Computed values

compound & space group & case & functional & result \\
\hline
AgAlClBr3 & P1 & - & hybrid DFT (HSE06) & average nearest-neighbour interatomic distance 2.322 angstrom; average distance between Al and its 4 nearest neighbours 2.272 angstrom \\
FePb2C6N6 & P-3 & sheet, 2 layers & r2SCAN+rVV10 & average nearest-neighbour interatomic distance 1.373 angstrom; height difference Δz between the highest and lowest atoms 11.62 angstrom; mean spacing of neighbouring layers 5.512 angstrom \\
Ni3Bi2Te2 & - & (001) film, about 12 Å thick (on the ordered crystal's own axes), with Sb for the outermost Bi & DFT (PBEsol) & average nearest-neighbour interatomic distance 2.551 angstrom; height difference Δz between the highest and lowest atoms 8.842 angstrom; substituent–host NN distance in the slab 2.617 angstrom \\
(10-10)-oriented Hf2TiAl3 surface & P63/mmc & 4.6 Å thick film & DFT (r2SCAN) & average nearest-neighbour interatomic distance 2.717 angstrom; slab thickness d between the centres of the outermost atoms 3.307 angstrom; minimum interatomic distance 2.624 angstrom \\
RhNi3 & Pmmn & (100) surface, 8.2 Å film & DFT (r2SCAN) & average nearest-neighbour interatomic distance 2.488 angstrom; slab thickness d between the centres of the outermost atoms 6.128 angstrom; minimum interatomic distance 2.483 angstrom \\
(11-20)-oriented TiTa2WN4 surface & P3m1 & 4.3 Å thick film & DFT (r2SCAN) & average nearest-neighbour interatomic distance 2.061 angstrom; slab thickness d between the centres of the outermost atoms 2.817 angstrom; minimum interatomic distance 1.981 angstrom \\
(001)-oriented Ba3CaMg surface & Cmcm & 9.3 Å thick film & DFT (r2SCAN) & average nearest-neighbour interatomic distance 3.814 angstrom; slab thickness d between the centres of the outermost atoms 6.953 angstrom; minimum interatomic distance 3.569 angstrom \\
(100)-oriented HfZrAg surface & I4mm & 8.0 Å thick film & DFT (r2SCAN) & average nearest-neighbour interatomic distance 2.949 angstrom; slab thickness d between the centres of the outermost atoms 6.364 angstrom; minimum interatomic distance 2.870 angstrom \\